At the HSE06 ΔSCF on r²SCAN geometries level, the F_S-N_S complex in molybdenite (molybdenum(IV) sulfide) (P63/mmc) (2H polytype, at the measured lattice, charge 0, atom: Mo with 1 N at 1.98 Å, 1 F at 2.27 Å and 4 S at 2.39 to 2.40 Å, 2.0 Å from the defect) (remark: such values missed their lab check, which had only other elements) shows an EB(Mo 3d) − EB(Mo 3d, perfect crystal) of 0.38 eV.